First-principles data

We ran r2SCAN on GdYIn2Al4 [P4/mmm] (2 + 2 superlattice) and found that its theoretical bandgap is 0.00 eV.
When HoTiGe [P4/nmm, tetragonal] is calculated with PBEsol+DMFT, the maximum long-time d-shell magnetic moment in the paramagnetic phase is 0.328 Bohr magnetons, the instantaneous d-shell moment (maximum over sites) is 1.661 Bohr magnetons and the quasiparticle mass enhancement 1/Z is 1.231.
When Co₃Pt [Pmmn, orthorhombic] is calculated with WC, the magnetization M is 1.37 μB/atom.
When NaLiTi2S4 [P2/m] (1 + 1 superlattice) is calculated with HSE06, the heat of formation is -1.49 eV per atom.
We ran r2SCAN on Ir3PtCoNi [Pc] (2 + 2 superlattice) and found that its magnetization M is 0.55 μB/atom.
We ran r2SCAN on ordered YCo₂Si₀.₅Ge₀.₅ [C2/m, monoclinic] (2/2 superlattice) and found that its density of states within about 0.4 eV of the Fermi energy is 0.565 states/eV per atom, its spin polarization around the Fermi energy is -18.61 % and its maximum atom-resolved spin moment is 1.373 Bohr magnetons.
We ran PBEsol on Cr3Si-type V₃Ni and found that its density of states within about 0.4 eV of the Fermi energy is 1.329 states/eV per atom.
We ran PBEsol on CoNi₃Se₂S₂ [Cmm2, orthorhombic] (1/1 superlattice) and found that its Voigt–Reuss–Hill shear modulus is 24.98 GPa, its VRH Young's modulus is 65.26 GPa, its maximum zone-centre phonon frequency ω_max of the modelled cell is 359.7 1/cm, its VRH Poisson's ratio is 0.306, its polycrystalline longitudinal elastic wave velocity vl is 3.971 km s⁻¹ and its vt (polycrystal) is 2.098 km s⁻¹.